| Compound | System | Method | Result |
|---|---|---|---|
| TS1 for aqueous ClO⁻ oxidation of the Si-Ge bond in the SiGe cluster SiH(OH)$_{2}$-GeH$_{3}$ | 3 further explicit waters, etchant at 1 mol/L, multistep oxidation; at this point: Si-O forms | B3LYP-D4/C-PCM | distance between the central Si and the leaving Ge 2.398 Å; magnitude of the unstable-mode frequency 49 cm-1; incipient Si–O bond length 2.195 Å; entering group–reaction centre–leaving group angle 84 degrees |
| 2nd TS for Si-Ge cleavage with NH$_{2}$O⁻(aq) as the etching species and the SiH(GeH$_{3}$)(OH)-GeH$_{3}$ cluster standing in for SiGe | 3 further explicit waters, etchant at 1 mol/L, associative path; at this point: Si-Ge breaks | B3LYP-D4/C-PCM | distance between the central Si and the leaving Ge 3.098 Å; magnitude of the unstable-mode frequency 55 cm-1 |
| the first transition state in the aqueous oxidation of the Si-Ge bond of SiH2(GeH3)-GeH3 (a cluster model of SiGe) by HO2⁻ | 4 further explicit waters, etchant at 1 mol/L, multistep oxidation; at this point: Si-O forms | B3LYP-D4/C-PCM | distance between the central Si and the leaving Ge 2.386 Å; magnitude of the unstable-mode frequency 67 cm-1; incipient Si–O bond length 2.311 Å; entering group–reaction centre–leaving group angle 84 degrees |
| second intermediate in the aqueous cleavage of the Si-Ge bond of SiH2(OH)-GeH3 (a cluster model of SiGe) by F⁻ with NH4⁺ | 3 further explicit waters, etchant at 1 mol/L, its parts already together, associative path; at this point: with the bond broken and a new group on the center | B3LYP-D4/C-PCM | distance between the central Si and the leaving Ge 4.250 Å; Si-F bond length (entering group) 1.636 Å; ∠(new bond, bond to LG) 95 degrees |
| third transition state for cleavage of the Si-Ge bond of SiH$_{2}$(OH)-GeH$_{3}$, a cluster model of SiGe, by OH⁻ in the presence of N(CH$_{3}$)$_{4}$⁺ in aqueous solution | 3 further explicit waters, etchant at 1 mol/L, its parts already together, associative path; at this point: H transfer | B3LYP-D4/C-PCM | distance between the central Si and the leaving Ge 4.148 Å; magnitude of the unstable-mode frequency 1395 cm-1 |
| the second intermediate in the aqueous cleavage of the Si-Ge bond of SiH(OH)2-GeH3 (a cluster model of SiGe) by NH2O⁻ | 3 further explicit waters, etchant at 1 mol/L, associative path; at this point: with the bond broken and a new group on the center | B3LYP-D4/C-PCM | distance between the central Si and the leaving Ge 4.341 Å |
| TS3 of F⁻ attack on the Si-Ge bond of the Si(GeH$_{3}$)(SiH$_{3}$)(OH)-GeH$_{3}$ cluster model of SiGe in aqueous solution | 3 further explicit waters, etchant at 1 mol/L, associative path; at this point: H transfer | B3LYP-D4/C-PCM | distance between the central Si and the leaving Ge 4.060 Å; magnitude of the unstable-mode frequency 1246 cm-1 |
| the first intermediate in the aqueous cleavage of the Si-Ge bond of SiH3-GeH3 (a cluster model of SiGe) by NH2O⁻ | 3 further explicit waters, etchant at 1 mol/L, associative path; at this point: adduct | B3LYP-D4/C-PCM | distance between the central Si and the leaving Ge 2.552 Å; Si-O bond length (entering group) 1.868 Å; ∠(new bond, bond to LG) 177 degrees |